Simulation summary

formula; space group; case; theory; remark; result
CdHg₃Zn₄Te₈; Pmm2; neutral vacancy on the Zn sublattice (site 1 of 3), supercell of 32 atoms; HSE; -; "calculated widest gap near the Fermi level 1.015 eV; calculated gap between filled and empty levels 0.000 eV"
Ba₂CrNbO₆; Fm3̄m; neutral vacancy on the O sublattice, supercell of 40 atoms; r²SCAN; not the ground state; "calculated widest gap near the Fermi level 0.264 eV; calculated gap between filled and empty levels 0.000 eV"
Mg₂Pb₄S₅Se; Pmm2; -; PBE0-1/3; -; "calculated widest gap near the Fermi level 2.253 eV; calculated gap between filled and empty levels 2.253 eV"
InNbO4; P2/c; Hg substituting for In, 1 in 4; B3LYP; doubtful: the moment doesn't fit the electron count, so bands are partly filled on this k-mesh; "calculated widest gap near the Fermi level 3.206 eV; calculated gap between filled and empty levels 0.000 eV; net spin moment of the cell 0.750 μB; largest spin moment on one atom 0.152 μB"